Q: What does a fit to the RPA's screening (on r2SCAN's bands) give for Cu3SbS3 (P212121)?
A: The screening parameter is 1.29 Å⁻¹.